{"compound": "amorphous oxide with a metal composition of In:Ga:Zn = 2:3:1", "system": "O atom (bonded to 2 Ga and 1 Zn at 1.82 to 1.94 Å), defect-free, quenched sample 3", "method": "DFT (r2SCAN)", "remark": "such values missed their lab check; a learned potential made the glass; the sign means little, as η is near 1", "oxygen-17 quadrupolar coupling C_Q [MHz]": -4.42, "electric-field-gradient (EFG) asymmetry η": 0.99}
{"compound": "S diffusion along the coincidence interface of Cu(111) with two sheets of graphene", "system": "matched at 12:13 surface cells, rotated by 16.1°, graphene strained by -1.5% and -1.5%", "method": "rev-vdW-DF2", "remark": "the same calculation in r2SCAN missed its lab check; an idealized interface", "segregation energy relative to the most stable site in bulk Cu (negative = favourable) [eV]": -1.26}
{"compound": "gas-phase protolysis TaH3Cp2 + HI → TaH2Cp2I + H2", "method": "PW6B95-D3(BJ)//ωB97X-D3(BJ)", "remark": "the same calculation in ωB97M-V missed its lab check on activation energies", "singlet TS enthalpy relative to isolated reactants (T = 298 K) [kJ mol⁻¹]": 33.3}
{"compound": "Ru substituting for one Si atom at a depth of 5.4 Å in Sc-terminated ScSi(010)", "system": "axes c < a < b", "method": "rev-vdW-DF2", "remark": "run without spin, though it may be magnetic", "z(Ru) − z(top atoms of clean surface) [angstrom]": -5.31, "Ru displacement from the ideal lattice site [angstrom]": 0.08, "shortest Ru–Si distance [angstrom]": 2.48, "shortest Ru–Sc distance [angstrom]": 2.66, "Bader charge on Ru [e]": -1.83, "largest host-lattice atomic displacement u_max [angstrom]": 0.06}
{"compound": "ZB InP", "system": "defect pair of a nitrogen-on-phosphorus substitution and interstitial hydrogen (N_P–Hᵢ), charge 0, C3v symmetry, local vibrational mode: the 3rd highest of 4, 2-fold degenerate", "method": "DFT (r2SCAN)", "fractional contribution of the defect's nitrogen atom to the kinetic energy of the mode": 0.89, "fractional contribution of the defect's hydrogen atom to the kinetic energy of the mode": 0.04}
{"compound": "Al2O3 on Al0.25Ga0.75N(0001)", "system": "Al atom (bonded to 3 N at 1.87 to 1.93 Å; 1.9 Å from the defect's centre; 3.5 Å into the Al0.25Ga0.75N from the interface at the Ga face (0001) of Al0.25Ga0.75N) at an N vacancy (charge 0; spin moment 1 μB; 4.0 Å into the Al0.25Ga0.75N from the interface at the Ga face (0001) of Al0.25Ga0.75N) in a stack", "method": "PBEsol ΔSCF on HSE06 geometries", "remark": "atoms' shifts narrowly missed their lab check; one small model of the interface; the glass has partly ordered; the frozen core made Al's shifts 12% off in test molecules", "Al 2p core-level shift in the initial-state approximation, with respect to the same atom in the absence of the defect [eV]": 0.66}
{"compound": "Al₇BN₈", "space_group": "Cm, no. 8", "system": "barium-on-aluminum substitution (BaAl), an ordered alloy, on the 4b site with 4 N neighbours at a mean 1.90 Å", "method": "DD-RSH-CAM", "remark": "a lower state may be missing; this method missed its lab check on levels", "emission linewidth at 300 K for electron capture by the 0 charge state [eV]": 0.61}
{"compound": "H-capped Si(111) (every first-layer Si bearing a single H)", "system": "ordered monolayer of the alkene C8H7F9 (Si-H* + R-CH=CH2 → Si-CH2CH2R*, R = 1H,1H,2H,2H-perfluorohexyl), 3.13 molecules per nm², 2 per cell", "method": "rev-vdW-DF2", "number of tail bonds in the gauche conformation [per cell]": 0, "mean molecule–substrate bond count [per molecule]": 1, "average distance from the adsorbate's C to the surface Si atoms it is bonded to [angstrom]": 1.92}
{"compound": "amorphous Ga-Zn oxide (Ga:Zn = 5:1)", "system": "Ga atom (bonded to 5 O at 1.83 to 1.98 Å), defect-free, quenched sample 4", "method": "DFT (r2SCAN)", "remark": "such values missed their lab check; a learned potential made the glass", "gallium-71 quadrupolar coupling C_Q [MHz]": -6.8, "electric-field-gradient (EFG) asymmetry η": 0.40}
{"compound": "the reaction NH3* → NH2* + H* on Mo(110) precovered with 3.6 PF3 per nm²", "system": "1.12 nm² cell", "method": "rev-vdW-DF2", "remark": "this method missed its lab check on clean surfaces' barriers", "forward barrier E_a,fwd, referenced to the adsorbed reactant [eV]": 0.86, "activation energy of the reverse reaction from the separately adsorbed products [eV]": 1.50, "E_TS(covered) − E_TS(clean), both relative to the gas phase [eV]": -0.25}
{"compound": "the aqueous conversion of [Cu(NO3)3(H2O)2]⁻ (square pyramidal, doublet, ligand bound by 3 O) to [Cu(NO3)3(H2O)]⁻ (square pyramidal, doublet, ligand bound by 4 O)", "system": "balanced by liquid water; ligand, in any protonation state: nitrate", "method": "r²SCAN-D4/SMD//B3LYP-D4 with no outer waters", "remark": "not checked against measurements", "ΔG°(25 °C) [kJ mol⁻¹]": -1.1}
{"compound": "Ge(100)-(2×1), with one OH and one H on each dimer, and every OH on the same side of the row", "system": "Al atom (in C4H10AlO; bonded to O and C, and to 2 O of the surface) of the adsorbed product of the step O-H* + AlMe2(OiPr) → O-AlMe(OiPr)* + CH4, coverage 0.78 per nm²", "method": "r²SCAN ΔSCF on r²SCAN+rVV10 geometries", "remark": "its lab check passed, but had no case like this; its calibration, in a metal, may not carry over; the product may have lower forms", "BE(Al 2p3/2) relative to E_vac of the surface prior to adsorption (single-line experimental calibration) [eV]": 77.83}
{"compound": "H/Cu(111) at a coverage of 9.1 atoms/nm²", "system": "recoil ejection of H from the surface, kick along the outward normal to the H atom, which has 3 H-Cu bonds to the surface and is outermost, 0.66 nm² cell at 0 K", "method": "r²SCAN molecular dynamics", "remark": "this method missed its lab check on differences between elements' cohesive energies", "recoil energy at the ejection threshold [eV]": 2.65, "recoil threshold in units of the frozen-atom removal energy": 1.01}
{"compound": "a-In-Ga-O (cation ratio In:Ga = 2:1)", "system": "O atom (bonded to 2 In and 2 Ga; 2.54 Å from the defect) at interstitial H (charge +1; as a hydroxyl; nearest metals In at 2.5 Å, In at 2.7 Å, Ga at 2.7 Å, In at 2.7 Å and In at 2.9 Å)", "method": "LAK on r²SCAN geometries", "remark": "such values missed their lab check; a learned potential made the glass", "oxygen-17 quadrupolar coupling C_Q [MHz]": -2.32}
{"compound": "reaction chd* → cyclo[CH2CHCHCHCHCH]* + H* on Ir(111) precovered with 1.9 (EtCp) per nm²", "system": "1.61 nm² cell, chd: 1,3-cyclohexadiene", "method": "harmonic transition-state theory on r²SCAN+rVV10//rev-vdW-DF2", "remark": "the same calculation in rev-vdW-DF2 missed its lab check on clean surfaces' barriers; any barrier to entering the layer is left out; may be too fast, as any rise to the separated fragments isn't counted", "log10 of the reactive sticking probability at 300 °C, assuming no blocking by the layer": 0.0}
{"compound": "rutile SnO₂", "system": "gold-on-tin substitution (AuSn), charge -1, spin 1, about D2h symmetry, nucleus: O with 2 Sn at 2.02 Å and 1 Au at 2.13 Å, 2.13 Å from the atom with the most spin, mean of 2 alike", "method": "DD-PBE0 on HSE06 geometries", "remark": "the ground state is unsure", "isotropic hyperfine interaction with the oxygen-17 nucleus [MHz]": -59.8, "A_dip(¹⁷O) (A∥ = A_iso + 2A_dip) [MHz]": -10.5, "¹⁷O quadrupole coupling constant [MHz]": 7.59, "Voronoi atomic spin population ρ [electrons]": 0.127}